Calculated properties

## SiO2 on the basal planes of 4H-SiC, interstitial H (charge +1; 1.1 Å into the amorphous SiO2 from the interface at the Si face (0001) of 4H-SiC; nearest its centre are H at 0.0 Å, C at 1.1 Å and H at 1.8 Å) in a stack
PBEsol on HSE06 geometries results
remark: atoms' shifts narrowly missed their lab check; one small model of the interface
initial-state contribution to the defect-induced C 1s binding-energy shift of an atom 1.1 Å from the defect's center: -0.05 eV
initial-state Si 2p core-level shift (CLS) in binding energy due to the defect for a single atom at 2.5 Å from its centre (lower in value of 2 inequivalent sites there): 0.53 eV
defect-induced ΔE_B(Si 2p) (initial state, one atom 2.5 Å from the defect center, higher of 2 distinct values there): 0.60 eV
initial-state contribution to the defect-induced C 1s binding-energy shift of an atom 2.8 Å from the defect's center: 1.60 eV
initial-state contribution to the defect-induced O 1s binding-energy shift of an atom 2.8 Å from the defect's center: 0.24 eV
initial-state contribution to the defect-induced Si 2p binding-energy shift of an atom 2.9 Å from the defect's center: 1.09 eV